Simulation summary

Compound	Space group	Method	Result
tetragonal Al₅TaTi₄	P4/mmm, no. 123	DFT-r2SCAN	orbital-resolved DOS at EF for Ti 3d (eV⁻¹ per Ti atom) 1.24; orbital-resolved DOS at EF for Ta 5d (eV⁻¹ per Ta atom) 0.62; orbital-resolved DOS at EF for Al 3p (eV⁻¹ per Al atom) 0.17
orthorhombic AuPd₅V₂	Pbam, no. 55	DFT-r2SCAN	orbital-resolved DOS at EF for V 3d (eV⁻¹ per V atom) 1.55; orbital-resolved DOS at EF for Pd 4d (eV⁻¹ per Pd atom) 0.27; orbital-resolved DOS at EF for Au 5d (eV⁻¹ per Au atom) 0.078
orthorhombic MgScGe	Pnma, no. 62	DFT-r2SCAN	orbital-resolved DOS at EF for Sc 3d (eV⁻¹ per Sc atom) 1.16; orbital-resolved DOS at EF for Ge 4s (eV⁻¹ per Ge atom) 0.011; orbital-resolved DOS at EF for Ge 4p (eV⁻¹ per Ge atom) 0.11
hexagonal Pd₂Mg₃Ca	P6/mmm, no. 191	DFT-r2SCAN	orbital-resolved DOS at EF for Ca 3d (eV⁻¹ per Ca atom) 0.44; orbital-resolved DOS at EF for Pd 4d (eV⁻¹ per Pd atom) 0.10
inverse perovskite PbBa₃O	-	r2SCAN+rVV10	orbital-resolved DOS at EF for Ba 5d (eV⁻¹ per Ba atom) 0.030; orbital-resolved DOS at EF for Pb 6s (eV⁻¹ per Pb atom) 0.00; orbital-resolved DOS at EF for Pb 6p (eV⁻¹ per Pb atom) 0.018; orbital-resolved DOS at EF for O 2p (eV⁻¹ per O atom) 0.00
PaFeAsN	P4/nmm	DFT-r2SCAN	orbital-resolved DOS at EF for Pa 6d (eV⁻¹ per Pa atom) 0.11; orbital-resolved DOS at EF for Pa 5f (eV⁻¹ per Pa atom) 0.36; orbital-resolved DOS at EF for Fe 3d (eV⁻¹ per Fe atom) 0.28; orbital-resolved DOS at EF for As 4s (eV⁻¹ per As atom) 0.001; orbital-resolved DOS at EF for As 4p (eV⁻¹ per As atom) 0.034; orbital-resolved DOS at EF for N 2p (eV⁻¹ per N atom) 0.009
BaCuCrTe3	Cmcm	r2SCAN+rVV10	orbital-resolved DOS at EF for Ba 5d (eV⁻¹ per Ba atom) 0.043; orbital-resolved DOS at EF for Cu 3d (eV⁻¹ per Cu atom) 0.15; orbital-resolved DOS at EF for Cr 3d (eV⁻¹ per Cr atom) 0.18; orbital-resolved DOS at EF for Te 5s (eV⁻¹ per Te atom) 0.007; orbital-resolved DOS at EF for Te 5p (eV⁻¹ per Te atom) 0.21
SrIrPdGe2	P4/nmm	DFT-r2SCAN	orbital-resolved DOS at EF for Sr 4d (eV⁻¹ per Sr atom) 0.47; orbital-resolved DOS at EF for Ir 5d (eV⁻¹ per Ir atom) 0.58; orbital-resolved DOS at EF for Pd 4d (eV⁻¹ per Pd atom) 0.34; orbital-resolved DOS at EF for Ge 4s (eV⁻¹ per Ge atom) 0.059; orbital-resolved DOS at EF for Ge 4p (eV⁻¹ per Ge atom) 0.49
hexagonal Ga₂Au₂HfBa	P6̄m2, no. 187	DFT-r2SCAN	orbital-resolved DOS at EF for Ba 5d (eV⁻¹ per Ba atom) 1.05; orbital-resolved DOS at EF for Hf 5d (eV⁻¹ per Hf atom) 1.14; orbital-resolved DOS at EF for Au 5d (eV⁻¹ per Au atom) 0.048; orbital-resolved DOS at EF for Ga 4s (eV⁻¹ per Ga atom) 0.023; orbital-resolved DOS at EF for Ga 4p (eV⁻¹ per Ga atom) 0.15
tetragonal CuFe₂Y₅	I4/mcm, no. 140	DFT-r2SCAN	orbital-resolved DOS at EF for Y 4d (eV⁻¹ per Y atom) 0.82; orbital-resolved DOS at EF for Fe 3d (eV⁻¹ per Fe atom) 0.69; orbital-resolved DOS at EF for Cu 3d (eV⁻¹ per Cu atom) 0.062
orthorhombic Ga₂In₇Sr₃	Cmmm, no. 65	DFT-r2SCAN	orbital-resolved DOS at EF for Sr 4d (eV⁻¹ per Sr atom) 0.42; orbital-resolved DOS at EF for In 5s (eV⁻¹ per In atom) 0.088; orbital-resolved DOS at EF for In 5p (eV⁻¹ per In atom) 0.34; orbital-resolved DOS at EF for Ga 4s (eV⁻¹ per Ga atom) 0.033; orbital-resolved DOS at EF for Ga 4p (eV⁻¹ per Ga atom) 0.25
orthorhombic Sn₃AlTi₁₂	Pmmm, no. 47	DFT-r2SCAN	orbital-resolved DOS at EF for Ti 3d (eV⁻¹ per Ti atom) 0.90; orbital-resolved DOS at EF for Al 3p (eV⁻¹ per Al atom) 0.19; orbital-resolved DOS at EF for Sn 5s (eV⁻¹ per Sn atom) 0.013; orbital-resolved DOS at EF for Sn 5p (eV⁻¹ per Sn atom) 0.13